Calculated properties

Q: What does r2SCAN on r2SCAN+rVV10 geometries give for a Cl atom (in ClSi; bonded to Si) of reacted SiH3Cl (split into ClSi (on Ir and O), 2 × H (on Ir) and OH (with O from the slab, with no bond to the surface)) on Ir(111), with a quarter layer of O in fcc hollows (2×2) (coverage 0.98 per nm²) (remark: other products may be lower)?
A: The Bader effective charge of chlorine in the ground state is -0.72 e, the Q_Bader of Cl (final state, incl. core-hole charge) is -0.01 e and the change in adsorbate Bader electron population from the ground state to the core-hole state (overestimates electron transfer) is 0.59.

Task: estimate the r2SCAN+rVV10 result for atomic S adsorbed on α-quartz SiO2(0001) with 9.7 geminal silanols per nm² (surface coverage 0.70 /nm²) (remark: at best metastable, as a reacted form is lower in r2SCAN+rVV10).
Answer: d_min(S_ads-O_surf) 1.81 Å and minimum H-bond length, surface O-H···S (H···acceptor distance) 1.95 Å

Task: estimate the LAK on r2SCAN geometries result for a Ga atom (bonded to 4 O; 3.53 Å from the defect) at interstitial H (charge -1; as H on metal; nearest metals Zn at 1.6 Å, Zn at 1.9 Å, In at 2.5 Å, Zn at 2.7 Å and In at 2.8 Å) in amorphous phase of InGaZnO₄ (3 K/ps quench) (remark: such values missed their lab check; a learned potential made the glass; usually not the lowest form at this charge; includes a lasting rearrangement of the glass).
Answer: ⁷¹Ga quadrupolar coupling constant C_Q 13.7 MHz

Task: estimate the HSE06 result for C at an interstitial site (Cᵢ) in monoclinic hafnium oxide (M_tot = 0 μ_B at q = +4, M_tot = 1 μ_B at q = +3, metastable state at q = +3) (remark: one charge is never the lowest (negative U); the host also self-traps holes; such values missed their lab check).
Answer: emission bandwidth at 0 K for hole capture by a center of charge +3 0.54 eV

Task: estimate the r2SCAN result for an O atom (bonded to 3 In; 3.96 Å from the defect) at interstitial H (charge -1; as a hydroxyl; nearest metals In at 2.6 Å, In at 2.7 Å, In at 3.0 Å, In at 3.1 Å and In at 3.2 Å) in non-crystalline In₂O₃ (remark: such values missed their lab check; a learned potential made the glass; it may ionize in a larger cell; metals trap two of the electrons, and in HSE06 such forms are almost never as stable as charge +1; includes a lasting rearrangement of the glass).
Answer: C_Q(¹⁷O) 5.48 MHz and EFG asymmetry parameter η 0.30

Task: estimate the PBE0-D3(BJ)/SMD//B3LYP-D4 with no outer waters result for the aqueous conversion of [Sc(HPO4)(H2O)5]⁺ (pentagonal bipyramidal, singlet, ligand bound by 2 phosphoryl O, protonated at phosphoryl O) to [Sc(HPO4)(H2O)6]⁺ (capped trigonal prismatic, singlet, ligand bound by 1 phosphoryl O, protonated at phosphoryl O) (balanced by liquid water; ligand, in any protonation state: phosphate) (remark: not checked against measurements).
Answer: standard-state Gibbs free energy change (25 °C) 7.6 kJ/mol

Task: estimate the r2SCAN+rVV10//rev-vdW-DF2 result for adsorbed cyclo-CH₂CH₂CH₂CH₂CH₂ on the (110) surface of molybdenum (remark: the same calculation in rev-vdW-DF2 missed its lab check on binding energies).
Answer: Gibbs adsorption energy within the harmonic approximation at 200 °C and 10 Pa 0.47 eV, Gibbs adsorption energy within the harmonic approximation at 300 °C and 10 Pa 0.71 eV and Gibbs adsorption energy within the harmonic approximation at 400 °C and 10 Pa 0.94 eV

Q: What does LAK + Landauer transport give for the Mo dopant at a twin boundary on the (213̄1) plane of hcp ruthenium (substituted for Ru, areal solute concentration 1.07 atoms/nm²) (remark: the same calculation in r2SCAN missed its lab check on pure metals' clean boundaries; may not be converged)?
A: The increase in resistance-area product over the clean boundary is 0.020 fΩ m², the specific resistance is 0.798 fΩ m², the 1 − T̄ (T̄ = mean electron transmission probability) is 54.8 % and the Landauer G/A is 0.6867 ×10¹⁵ S/m².